First-principles data

C on O's site with added H near the interface of amorphous Al2O3 on amorphous InGa3Zn2O8, 1.0 Å into the amorphous InGa3Zn2O8 from interface 1 by HSE06 (remark: one site in one model; one charge is only metastable; the passivant doesn't stay bonded at the defect; includes a wider rearrangement of the stack; an unsure charge correction; its depth differs with its charge; this method missed its lab check) => +7/+6 trap level above the valence band edge of amorphous InGa₃Zn₂O₈ 4.61 eV
extra O atom at an interstitial site near the amorphous HfO₂/amorphous InGa₃Zn₂O₈ interface, 0.1 Å into amorphous HfO₂ from interface 2, bonded to 1 In + 2 O at charge +2 and to 2 Ga + 1 In + 1 Zn at charge -2 by r2SCAN (remark: one site in one model; the glass itself may hold the carrier; the defect moves or rebonds away from this site; its depth differs with its charge; the same calculation in HSE06 missed its lab check) => +1/0 trap level above the valence band edge of amorphous InGa₃Zn₂O₈ 0.11 eV